Crystal	Space group	Case	Theory	Mean transverse strain ε_trans [%]
Sn₂GeSi	R3m, no. 160	uniaxially strained by +1.2% along [112̄0]	DFT (PBE)	-0.346
GaAlSb2	P-4m2	+2% uniaxial strain along [110]	DFT (PBE)	-0.593
GeS2	I-42d	+2% uniaxial strain along [110]	DFT (PBE)	-0.440
Pb2CGe	P63mc	+1.2% uniaxial strain along [1-100]	DFT (PBE)	-0.394